Computed values

## Ir2AuCu21 in P2/m, no. 10
r2SCAN results
average distance from the Au site to its 12 nearest neighbors: 2.637 Å

## Au8Sn3 in C2/m
PBEsol results
average distance from the Au site to its 12 nearest neighbors: 3.041 Å

## Fe2Ir4Au3 in C2/m, no. 12
PBEsol results
average distance from the Au site to its 12 nearest neighbors: 2.748 Å